DFT results

When substitutional yttrium on the zirconium site (Y_Zr) in Ga1 Pt1 Zr4 (space group #97) (1-in-16 replacement) is calculated with rev-vdW-DF2 (remark: doubtful: it includes the strain energy of another functional's geometry), the substitution energy is 0.34 eV.
When Mn substituting for Hg in HgO (space group P3221) (1 in 12) is calculated with BEEF-vdW (remark: doubtful: it includes the strain energy of another functional's geometry), the substitution energy is -2.27 eV.
When substitutional aluminum on the cobalt site (Al_Co) in C2 Ca2 Co1 N2 (space group #72) (1-in-4 replacement) is calculated with r2SCAN+rVV10, the substitution energy is 1.83 eV.
We ran optB88-vdW on substitutional copper on the platinum site (Cu_Pt) in Ga2 Ir1 La1 Pt1 (space group #67) (1-in-6 replacement) (remark: doubtful: it includes the strain energy of another functional's geometry) and found that its substitution energy is 1.50 eV.
We ran DFT (PBEsol) on substitutional nickel on the gold site (Ni_Au) in Au1 La2 (space group #62) (1-in-8 replacement) and found that its substitution energy is 1.07 eV.
When Bi substituting for Sn in Mg3RuPd2Sn3 (space group P-62m) (1 in 9) is calculated with PET-MAD-S 1.6 (machine-learned potential), the substitution energy is 0.60 eV.
We ran MACE-MPA-0 (machine-learned potential) on As substituting for N in In6NP5 (space group P3m1) (1 in 4) and found that its substitution energy is -1.93 eV.
When Co substituting for Al in RuAl2 (space group I4/mmm) (1 in 32) is calculated with DFT (r2SCAN), the substitution energy is 1.74 eV.
When Al substituting for Zn (site 4 of 4) in HgZn2Te3 (space group Pm) (1 in 8) is calculated with DFT (r2SCAN) (remark: doubtful), the substitution energy is 0.97 eV.
We ran DFT (r2SCAN) on substitutional thallium on the cadmium site (Tl_Cd) in Be1 Cd3 Se4 (space group #215) (1-in-12 replacement) and found that its substitution energy is 1.56 eV.
We ran r2SCAN+rVV10 on substitutional cobalt on the copper site (Co_Cu) in Al2 Cu2 S3 Se1 (space group #5) (1-in-8 replacement) and found that its substitution energy is 0.63 eV.
We ran AM05 on Sn substituting for Ga (site 2 of 3) in Ca2Au3Ga4Al (space group C222) (1 in 12) (remark: doubtful: it includes the strain energy of another functional's geometry) and found that its substitution energy is 0.28 eV.
We ran DFT (r2SCAN) on substitutional gallium on the germanium site (Ga_Ge) (next to 3 Ir and 6 Mg) in Ge1 Ir1 Mg1 (space group #189) (1-in-9 replacement) and found that its substitution energy is 0.10 eV.
When Si substituting for As (next to 4 In) in In3AlAs2Sb2 (space group Pmm2) (1 in 8) is calculated with DFT-LDA (remark: doubtful: it includes the strain energy of another functional's geometry), the substitution energy is 1.22 eV.
We ran hybrid DFT (HSE06) on substitutional cadmium on the zinc site (Cd_Zn) (site 1 of 3) in Yb1 Zn11 (space group #141) (1-in-22 replacement) (remark: doubtful: it includes the strain energy of another functional's geometry) and found that its substitution energy is 0.00 eV.
When substitutional strontium on the rubidium site (Sr_Rb) (8-fold site) in Ge1 Hg1 Rb2 Se4 (space group #82) (1-in-8 replacement) is calculated with PET-MAD-S 1.6 (machine-learned potential), the substitution energy is -1.19 eV.